Computed values

According to PET-OMat-S (machine-learned potential), tetragonal Ti₅CuAl₄ [P4/mmm, no. 123] has a formation energy of -0.3 eV/atom.

According to PBEsol, trigonal Sr₃Hg₂Mg₂P₄ [P-3m1, no. 164] has a bulk modulus of 54 GPa.

At the r2SCAN level, tetragonal Ti₄ZrN₄ [I4/m, no. 87] shows a lattice constant a of 6.874 Å, a lattice constant c of 4.213 Å, a density of 5.651 g/cm³, a mean distance to the nearest neighbour of 2.077 Å, a shortest distance from Ti to its first shell of neighbours of 2.057 Å and a longest distance from Ti to its first shell of neighbours of 2.157 Å.

According to SOGGA, orthorhombic Cd₇S₄Te₃ [Imm2, no. 44] has a volume of 28 Å³/atom.